clean (001) surface of C54-type TiSi2, reaction Ru(tmm)(CO)3 → Ru(tmm)(CO)2* + CO* (Ru(tmm)(CO)3 = tricarbonyl(trimethylenemethane)ruthenium) at a full inhibitor layer of acetylacetone (enol) (bound by Hacac → C5H7O2* + H*; 2.6 per nm²), less one molecule per cell,, 1.57 nm² supercell by rev-vdW-DF2//r2SCAN+rVV10 (remark: not checked against measurements; other bonds change too; the inhibitors move aside, over an unknown barrier; the slab has a lower form) -> ΔE_rxn (separated reactants → adsorbed products) -2.04 eV
HfO2 (#14), baddeleyite form, lattice parameters a < b < c, monoclinic angle β = 100°, under (011)[-100] shear stress only by r²SCAN -> bond distance r_Hf–O (bond with the largest elongation, shear strain 0%) 2.043 Å, bond distance r_Hf–O (bond with the largest elongation, shear strain 1.4%) 2.051 Å, bond distance r_Hf–O (bond with the largest elongation, shear strain 3.5%) 2.066 Å, bond distance r_Hf–O (bond with the largest elongation, shear strain 7%) 2.094 Å, bond distance r_Hf–O (bond with the largest elongation, shear strain 10.5%) 2.129 Å, bond distance r_Hf–O (bond with the largest elongation, shear strain 14%) 2.173 Å
OH-terminated m-ZrO2(-111) (4.5 bridging OH nm⁻²), surface O atom (bonded to H and Zr, and to Si of the adsorbate; donating an H bond to Cl; 0.5 Å above the adsorbate-free surface's top heavy atom) beside reacted SiMe3Cl (split into C3H9Si (on O) and Cl (on Zr)), areal coverage of 0.75 per square nanometer by r2SCAN on r2SCAN+rVV10 geometries (remark: other products may be lower) -> Bader effective charge of oxygen in the ground state -1.50 e, atoms-in-molecules (AIM) charge on O with the core vacancy present and its charge counted -0.91 e
rhombohedral AlLaO3 (#167), vacancy–H defect pair (V_O–H_i), charge +1, C2 symmetry, local vibrational mode: the 3rd highest of 3 by r²SCAN (remark: the H fills the vacancy) -> proportion of the vibrational mode's kinetic energy localised on the hydrogen of the defect 0.94, vibration angle of the defect's H atom with respect to the c-axis 38 °
BH2F* dissociation to BH2* + F* at the (111) surface of molybdenum by optB88-vdW//rev-vdW-DF2 (remark: the same calculation in rev-vdW-DF2 missed its lab check) -> forward barrier E_a,fwd, referenced to the adsorbed reactant 0.09 eV, transition-state energy relative to the gas-phase reactant -1.72 eV
gas-phase ion-pair formation e⁻ + Rh(hfac)(C2H4) → Rh(hfac)⁻ + C2H4⁺ + e⁻, hfac: hexafluoroacetylacetonato by r2SCAN-D4//ωB97X-D3(BJ) (remark: not checked against measurements) -> minimum energy thermochemically required for the reaction at 0 K 10.29 eV
α-N4Si3 (#159), Sb dopant on a Si site, Wyckoff position 6c, coordinated by 4 N at an average distance of 1.74 Å by r²SCAN (remark: this charge state isn't settled) -> shortest Sb–N bond length, q = -5 2.23 Å, displacement of Sb from the lattice site in charge state -5 0.61 Å
wurtzite AlN doped with O (6.25% of anion sites), charge-compensated by cation vacancies (2.08% of cation sites), no external stress, supercell composition Al47N45O3, one polar domain by LDA (remark: not checked against measurements) -> e33 1.60 C/m², e31 -0.71 C/m², e15 -0.37 C/m², e31,f -1.22 C/m²
4H-CSi, Zn dopant on a Si site, lowest-energy structure taken separately for each charge by DD-r2SCAN (remark: not checked against measurements) -> charge-state -2 relaxation volume, Fermi level pinned to the valence band edge 5.8 Å3, relaxation volume in charge state -2 with the Fermi level at the conduction band minimum 4.8 Å3, strain derivative of the defect formation energy, dE_f/dε, for biaxial tension in the (001) plane, q = -2, E_F at the VBM -89 meV/%, dE_f/dε (uniaxial stress ∥ [100], tensile ε > 0, q = -2, E_F = E_VBM) -36 meV/%
an N vacancy near the interface of pseudomorphic Al0.25Ga0.75N on GaN(0001), 1.0 Å into the Al0.25Ga0.75N from interface 1, the Ga face, (0001), of GaN against Al0.25Ga0.75N, total charge +2, reaction: H in the N vacancy → the vacancy + H on a nearby anion by HSE06 + transition-state theory with a kT/h prefactor (remark: one path at one site in one model; the products have a lower arrangement; not checked against measurements) -> log10(k_reverse [s⁻¹]) at 125 °C, incl. ZPE 3.7, log10(k_reverse [s⁻¹]) at 400 °C, incl. ZPE 7.7
interstitial O at the asymmetric 52.2° grain boundary (3 -4 0)/(2 -11 10) (Σ75) in fcc Cu, site ranked 3 of 96 from the most stable by a learned potential, 1.04 solute atoms per nm² by RPBE (remark: not checked against measurements; may depend on the cell's size) -> segregation energy vs. lowest-energy bulk site in Cu (E_seg < 0: bound) -0.96 eV
Nb (#229), free-standing (110) slab, 1.88 nm thick,, 8-monolayer film, J ∥ [1-1-1], 300 K by r²SCAN (remark: not checked against measurements) -> ballistic conductance normalised to width 33.9 G₀/nm, ballistic conductance normalised to cross-sectional area 1.40 ×10¹⁵ S/m², Sharvin conductance per unit area relative to the bulk value 0.756, electrical conductivity normalized to the bulk value for the same constant relaxation time 0.626